Compound	Space group	Functional	Volume [Å³ per atom]
Pt4S3Se3Te2	Pm	PBE+D3(BJ)	21